Computed values

Crystal	Case	Theory	Remark	Density of electronic states g(E) within roughly 0.4 eV on either side of the Fermi level [states/eV per atom]
D022 vanadium trialuminide	Li substitutional on Al (Li_Al) (site 2 of 2), substitution level 1/27	OFR2	doubtful: the average over energy may be far from the value at the Fermi level itself, and can even change the other way	0.360